Computed values

When Al substituting for Si at the Σ11 (113)[1-10] symmetric tilt grain boundary in fluorite NiSi2 (one solute atom per 0.72 nm²) is calculated with DFT-PBEsol (remark: not checked against measurements), the effect of solute on work of separation, per solute atom, Rice-Wang (positive = cohesion-enhancing, negative = embrittling), without solute rearrangement to other surface sites is 0.52 eV.

When the band of the scissor of NH2 bonded to Si (the lower in wavenumber of 2 such; 4 modes per cell) on α-cristobalite SiO2(101) with 4.9 NH2 per nm² (1.6 nm² cell) is calculated with rev-vdW-DF2 (remark: such values missed their lab check in r2SCAN+rVV10; one of several forms of this termination), the intensity-weighted mean harmonic frequency is 1520 cm^-1.

We ran DFT (LDA) on a bilayer of H-MoSTe (S-Mo-Te from the bottom) on MoSe2 in AbA CaC stacking (sites lettered from the bottom, anions in capitals, strained to a common lattice) (remark: not checked against measurements) and found that its energy measured from that of the AbA BcB registry is 12.82 meV per unit cell, its perpendicular distance between facing atomic planes of neighbouring layers is 2.933 Å, its electrostatic potential offset between vacuum plateaus (top minus bottom) is 1419.1 mV, its rigid-layer shear mode frequency is 18.9 cm^-1 and its layer-breathing phonon frequency with the layers treated as rigid is 31.6 cm^-1.

We ran DFT-PBEsol on P42/nmc-phase ZrO$_2$ whose cation sites are 3.12% Ca and whose O sites are 1.56% vacant, the vacancies compensating the dopant (film constrained in plane to the (001) net of the polar phase, biaxially strained by -2%, own lowest-energy orientation, alloy modeled by one Zr$_{31}$CaO$_{63}$ SQS) (remark: the same calculation in r2SCAN+rVV10 missed its lab check) and found that its relative energy (polar Pca2_1 film = 0) is 4.0 meV per formula unit.

We ran rev-vdW-DF2//r2SCAN+rVV10 on the reaction RuO4 → RuO3* + O* at a full inhibitor layer of butanethiol (bound by BuSH → C4H9S* + ½ H2; 5.7 per nm²) on clean Ru(0001) (A = 1.57 nm² per cell) (remark: not checked against measurements; the inhibitors move aside, over an unknown barrier) and found that its final-state energy with products adsorbed, relative to reactants at infinite separation is -2.72 eV.

We ran DFT-r2SCAN on hydrogen trapped by the tungsten vacancy in tungsten mononitride (Pm$\bar{3}$m) (H with 3 W in its coordination shell, host N pushed out of the lattice sites) and found that its H Bader charge is -0.49 e and its H Bader volume is 7.1 Å3.

When adsorbed NO on Pt(111) is calculated with RPBE//rev-vdW-DF2 (remark: the same calculation in rev-vdW-DF2 missed its lab check on binding energies), the G$_{ads}$ (harmonic), 10 Pa, 200 °C is -0.12 eV, the G$_{ads}$ (harmonic), 10 Pa, 300 °C is 0.13 eV and the G$_{ads}$ (harmonic), 10 Pa, 400 °C is 0.38 eV.

When an O atom (bonded to C; one of 3 alike) of intact adsorbed Mo(CO)6 on clean Co(0001) (areal coverage of 1.19 per square nanometer) is calculated with r2SCAN ΔSCF on r2SCAN+rVV10 geometries (remark: not checked against measurements; at best metastable, as a reacted form is lower), the initial-state part of the O 1s shift (relative to O bonded to C in gaseous hexacarbonylmolybdenum, after adding the adsorbate-free surface's work function) is -0.06 eV.